Computed values

When O4STe (Cc) is calculated with r2SCAN, harmonic, the r2SCAN wavenumber of the lowest Γ-point optical phonon (negative when imaginary) is 78 cm^-1, the r2SCAN frequency of the highest-lying Γ phonon before the LO-TO correction is 1028 cm^-1, the lowest cell-doubling phonon frequency (r2SCAN, negative if imaginary) is 37 cm^-1, the most negative vibrational frequency with the r2SCAN meta-GGA (0 if all frequencies are real) is 0 cm^-1, the highest lattice vibrational frequency from the r2SCAN meta-GGA is 1085 cm^-1 and the mean vibrational frequency from the r²SCAN functional is 389 cm^-1.

We ran r2SCAN, harmonic on Ag3Ga20S32Tl (I-42m) and found that its r2SCAN wavenumber of the lowest Γ-point optical phonon (negative when imaginary) is 16 cm^-1, its r2SCAN frequency of the highest-lying Γ phonon before the LO-TO correction is 402 cm^-1, its lowest cell-doubling phonon frequency (r2SCAN, negative if imaginary) is -17 cm^-1, its most negative vibrational frequency with the r2SCAN meta-GGA (0 if all frequencies are real) is -17 cm^-1 and its highest lattice vibrational frequency from the r2SCAN meta-GGA is 410 cm^-1.

When L21 Au2InPr is calculated with r2SCAN, harmonic, the r2SCAN wavenumber of the lowest Γ-point optical phonon (negative when imaginary) is 64 cm^-1, the r2SCAN frequency of the highest-lying Γ phonon before the LO-TO correction is 122 cm^-1, the lowest cell-doubling phonon frequency (r2SCAN, negative if imaginary) is -10 cm^-1, the most negative vibrational frequency with the r2SCAN meta-GGA (0 if all frequencies are real) is -10 cm^-1 and the highest lattice vibrational frequency from the r2SCAN meta-GGA is 139 cm^-1.

We ran r2SCAN, harmonic on Ga3Y5 (P6_3/mcm) and found that its r2SCAN wavenumber of the lowest Γ-point optical phonon (negative when imaginary) is -38 cm^-1, its r2SCAN frequency of the highest-lying Γ phonon before the LO-TO correction is 196 cm^-1, its lowest cell-doubling phonon frequency (r2SCAN, negative if imaginary) is -31 cm^-1, its most negative vibrational frequency with the r2SCAN meta-GGA (0 if all frequencies are real) is -38 cm^-1 and its highest lattice vibrational frequency from the r2SCAN meta-GGA is 196 cm^-1.

We ran r2SCAN, harmonic on KTlGeTe5 (I4/mcm) and found that its r2SCAN wavenumber of the lowest Γ-point optical phonon (negative when imaginary) is -18 cm^-1, its r2SCAN frequency of the highest-lying Γ phonon before the LO-TO correction is 215 cm^-1, its lowest cell-doubling phonon frequency (r2SCAN, negative if imaginary) is -16 cm^-1, its most negative vibrational frequency with the r2SCAN meta-GGA (0 if all frequencies are real) is -18 cm^-1 and its highest lattice vibrational frequency from the r2SCAN meta-GGA is 221 cm^-1.

When Ca3GeN (Pm-3m) is calculated with r2SCAN, harmonic, the r2SCAN wavenumber of the lowest Γ-point optical phonon (negative when imaginary) is 118 cm^-1, the r2SCAN frequency of the highest-lying Γ phonon before the LO-TO correction is 351 cm^-1, the lowest cell-doubling phonon frequency (r2SCAN, negative if imaginary) is 42 cm^-1, the most negative vibrational frequency with the r2SCAN meta-GGA (0 if all frequencies are real) is 0 cm^-1, the highest lattice vibrational frequency from the r2SCAN meta-GGA is 424 cm^-1 and the mean vibrational frequency from the r²SCAN functional is 198 cm^-1.

When O2SSb2 (Pnnm) is calculated with r2SCAN, harmonic, the r2SCAN wavenumber of the lowest Γ-point optical phonon (negative when imaginary) is -123 cm^-1, the r2SCAN frequency of the highest-lying Γ phonon before the LO-TO correction is 634 cm^-1, the lowest cell-doubling phonon frequency (r2SCAN, negative if imaginary) is -118 cm^-1, the most negative vibrational frequency with the r2SCAN meta-GGA (0 if all frequencies are real) is -123 cm^-1 and the highest lattice vibrational frequency from the r2SCAN meta-GGA is 634 cm^-1.

When LaPt3Al2 (P6/mmm) is calculated with r2SCAN, harmonic, the r2SCAN wavenumber of the lowest Γ-point optical phonon (negative when imaginary) is 14 cm^-1, the r2SCAN frequency of the highest-lying Γ phonon before the LO-TO correction is 371 cm^-1, the lowest cell-doubling phonon frequency (r2SCAN, negative if imaginary) is 28 cm^-1, the most negative vibrational frequency with the r2SCAN meta-GGA (0 if all frequencies are real) is 0 cm^-1, the highest lattice vibrational frequency from the r2SCAN meta-GGA is 415 cm^-1 and the mean vibrational frequency from the r²SCAN functional is 166 cm^-1.

When NNb2Zr (P4/nmm) is calculated with r2SCAN, harmonic, the r2SCAN wavenumber of the lowest Γ-point optical phonon (negative when imaginary) is 84 cm^-1, the r2SCAN frequency of the highest-lying Γ phonon before the LO-TO correction is 531 cm^-1, the lowest cell-doubling phonon frequency (r2SCAN, negative if imaginary) is 34 cm^-1, the most negative vibrational frequency with the r2SCAN meta-GGA (0 if all frequencies are real) is 0 cm^-1, the highest lattice vibrational frequency from the r2SCAN meta-GGA is 533 cm^-1 and the mean vibrational frequency from the r²SCAN functional is 247 cm^-1.

When Ti2Cd (I4/mmm) is calculated with r2SCAN, harmonic, the r2SCAN wavenumber of the lowest Γ-point optical phonon (negative when imaginary) is 105 cm^-1, the r2SCAN frequency of the highest-lying Γ phonon before the LO-TO correction is 280 cm^-1, the lowest cell-doubling phonon frequency (r2SCAN, negative if imaginary) is 65 cm^-1, the most negative vibrational frequency with the r2SCAN meta-GGA (0 if all frequencies are real) is 0 cm^-1, the highest lattice vibrational frequency from the r2SCAN meta-GGA is 302 cm^-1 and the mean vibrational frequency from the r²SCAN functional is 180 cm^-1.

We ran r2SCAN, harmonic on HfSbZr (I4/mmm) and found that its r2SCAN wavenumber of the lowest Γ-point optical phonon (negative when imaginary) is 78 cm^-1, its r2SCAN frequency of the highest-lying Γ phonon before the LO-TO correction is 208 cm^-1, its lowest cell-doubling phonon frequency (r2SCAN, negative if imaginary) is -18 cm^-1, its most negative vibrational frequency with the r2SCAN meta-GGA (0 if all frequencies are real) is -18 cm^-1 and its highest lattice vibrational frequency from the r2SCAN meta-GGA is 212 cm^-1.

We ran r2SCAN, harmonic on Nb3Si (I-4) and found that its r2SCAN wavenumber of the lowest Γ-point optical phonon (negative when imaginary) is 63 cm^-1, its r2SCAN frequency of the highest-lying Γ phonon before the LO-TO correction is 403 cm^-1, its lowest cell-doubling phonon frequency (r2SCAN, negative if imaginary) is 43 cm^-1, its most negative vibrational frequency with the r2SCAN meta-GGA (0 if all frequencies are real) is 0 cm^-1, its highest lattice vibrational frequency from the r2SCAN meta-GGA is 403 cm^-1 and its mean vibrational frequency from the r²SCAN functional is 210 cm^-1.

When Pt3Te8 (R-3) is calculated with r2SCAN+rVV10, harmonic, the r2SCAN wavenumber of the lowest Γ-point optical phonon (negative when imaginary) is 52 cm^-1, the r2SCAN frequency of the highest-lying Γ phonon before the LO-TO correction is 164 cm^-1, the lowest cell-doubling phonon frequency (r2SCAN, negative if imaginary) is 37 cm^-1, the most negative vibrational frequency with the r2SCAN meta-GGA (0 if all frequencies are real) is 0 cm^-1, the highest lattice vibrational frequency from the r2SCAN meta-GGA is 164 cm^-1 and the mean vibrational frequency from the r²SCAN functional is 105 cm^-1.

We ran r2SCAN, harmonic on Ti3PtC (R-3c) and found that its r2SCAN wavenumber of the lowest Γ-point optical phonon (negative when imaginary) is 18 cm^-1, its r2SCAN frequency of the highest-lying Γ phonon before the LO-TO correction is 639 cm^-1, its lowest cell-doubling phonon frequency (r2SCAN, negative if imaginary) is 78 cm^-1, its most negative vibrational frequency with the r2SCAN meta-GGA (0 if all frequencies are real) is 0 cm^-1, its highest lattice vibrational frequency from the r2SCAN meta-GGA is 649 cm^-1 and its mean vibrational frequency from the r²SCAN functional is 286 cm^-1.

When YPd3Ga2 (P6/mmm) is calculated with r2SCAN, harmonic, the r2SCAN wavenumber of the lowest Γ-point optical phonon (negative when imaginary) is -40 cm^-1, the r2SCAN frequency of the highest-lying Γ phonon before the LO-TO correction is 256 cm^-1, the lowest cell-doubling phonon frequency (r2SCAN, negative if imaginary) is -44 cm^-1, the most negative vibrational frequency with the r2SCAN meta-GGA (0 if all frequencies are real) is -44 cm^-1 and the highest lattice vibrational frequency from the r2SCAN meta-GGA is 295 cm^-1.

We ran r2SCAN, harmonic on N5Sc4Ti (C2/m) and found that its r2SCAN wavenumber of the lowest Γ-point optical phonon (negative when imaginary) is 195 cm^-1, its r2SCAN frequency of the highest-lying Γ phonon before the LO-TO correction is 620 cm^-1, its lowest cell-doubling phonon frequency (r2SCAN, negative if imaginary) is 136 cm^-1, its most negative vibrational frequency with the r2SCAN meta-GGA (0 if all frequencies are real) is 0 cm^-1, its highest lattice vibrational frequency from the r2SCAN meta-GGA is 654 cm^-1 and its mean vibrational frequency from the r²SCAN functional is 390 cm^-1.

We ran r2SCAN, harmonic on alpha'-Sr2SiO4 (Pnma) and found that its r2SCAN wavenumber of the lowest Γ-point optical phonon (negative when imaginary) is -58 cm^-1, its r2SCAN frequency of the highest-lying Γ phonon before the LO-TO correction is 978 cm^-1, its lowest cell-doubling phonon frequency (r2SCAN, negative if imaginary) is -61 cm^-1, its most negative vibrational frequency with the r2SCAN meta-GGA (0 if all frequencies are real) is -61 cm^-1 and its highest lattice vibrational frequency from the r2SCAN meta-GGA is 1033 cm^-1.

When AsHK2 (Cmcm) is calculated with r2SCAN, harmonic, the r2SCAN wavenumber of the lowest Γ-point optical phonon (negative when imaginary) is 71 cm^-1, the r2SCAN frequency of the highest-lying Γ phonon before the LO-TO correction is 2007 cm^-1, the lowest cell-doubling phonon frequency (r2SCAN, negative if imaginary) is 34 cm^-1, the most negative vibrational frequency with the r2SCAN meta-GGA (0 if all frequencies are real) is 0 cm^-1, the highest lattice vibrational frequency from the r2SCAN meta-GGA is 2023 cm^-1 and the mean vibrational frequency from the r²SCAN functional is 302 cm^-1.

We ran r2SCAN+rVV10, harmonic on Bi4Cs2Se7 (P2_1/m) and found that its r2SCAN wavenumber of the lowest Γ-point optical phonon (negative when imaginary) is 25 cm^-1, its r2SCAN frequency of the highest-lying Γ phonon before the LO-TO correction is 183 cm^-1, its lowest cell-doubling phonon frequency (r2SCAN, negative if imaginary) is 13 cm^-1, its most negative vibrational frequency with the r2SCAN meta-GGA (0 if all frequencies are real) is 0 cm^-1, its highest lattice vibrational frequency from the r2SCAN meta-GGA is 185 cm^-1 and its mean vibrational frequency from the r²SCAN functional is 94 cm^-1.

We ran r2SCAN, harmonic on HoGa2 (P6/mmm) and found that its r2SCAN wavenumber of the lowest Γ-point optical phonon (negative when imaginary) is 37 cm^-1, its r2SCAN frequency of the highest-lying Γ phonon before the LO-TO correction is 280 cm^-1, its lowest cell-doubling phonon frequency (r2SCAN, negative if imaginary) is 47 cm^-1, its most negative vibrational frequency with the r2SCAN meta-GGA (0 if all frequencies are real) is 0 cm^-1, its highest lattice vibrational frequency from the r2SCAN meta-GGA is 285 cm^-1 and its mean vibrational frequency from the r²SCAN functional is 138 cm^-1.

We ran r2SCAN, harmonic on Ba16O15Te (Im-3m) and found that its r2SCAN wavenumber of the lowest Γ-point optical phonon (negative when imaginary) is -62 cm^-1, its r2SCAN frequency of the highest-lying Γ phonon before the LO-TO correction is 392 cm^-1, its lowest cell-doubling phonon frequency (r2SCAN, negative if imaginary) is -35 cm^-1, its most negative vibrational frequency with the r2SCAN meta-GGA (0 if all frequencies are real) is -62 cm^-1 and its highest lattice vibrational frequency from the r2SCAN meta-GGA is 439 cm^-1.

We ran r2SCAN, harmonic on AsMnPd (P-62m) and found that its r2SCAN wavenumber of the lowest Γ-point optical phonon (negative when imaginary) is 32 cm^-1, its r2SCAN frequency of the highest-lying Γ phonon before the LO-TO correction is 223 cm^-1, its lowest cell-doubling phonon frequency (r2SCAN, negative if imaginary) is 10 cm^-1, its most negative vibrational frequency with the r2SCAN meta-GGA (0 if all frequencies are real) is 0 cm^-1, its highest lattice vibrational frequency from the r2SCAN meta-GGA is 241 cm^-1 and its mean vibrational frequency from the r²SCAN functional is 126 cm^-1.

We ran r2SCAN, harmonic on B3O6Sc (C2) and found that its r2SCAN wavenumber of the lowest Γ-point optical phonon (negative when imaginary) is 154 cm^-1, its r2SCAN frequency of the highest-lying Γ phonon before the LO-TO correction is 1525 cm^-1, its lowest cell-doubling phonon frequency (r2SCAN, negative if imaginary) is -32 cm^-1, its most negative vibrational frequency with the r2SCAN meta-GGA (0 if all frequencies are real) is -32 cm^-1 and its highest lattice vibrational frequency from the r2SCAN meta-GGA is 1580 cm^-1.

We ran r2SCAN, harmonic on Cs2GeSb4Zn3 (C222) and found that its r2SCAN wavenumber of the lowest Γ-point optical phonon (negative when imaginary) is -22 cm^-1, its r2SCAN frequency of the highest-lying Γ phonon before the LO-TO correction is 204 cm^-1, its lowest cell-doubling phonon frequency (r2SCAN, negative if imaginary) is -32 cm^-1, its most negative vibrational frequency with the r2SCAN meta-GGA (0 if all frequencies are real) is -32 cm^-1 and its highest lattice vibrational frequency from the r2SCAN meta-GGA is 205 cm^-1.